[r2SCAN] Gd3CuGeS7 (space group P63): bulk modulus B0 = 69 GPa
[r2SCAN] RhCoZrHf (space group F-43m): bulk modulus B0 = 160 GPa